Calculated properties

compound; space group; case; method; workfunction [eV]
Ba2CaAu(11-20) surface; R3m, #160; 6.7 Å film; r2SCAN meta-GGA; 2.46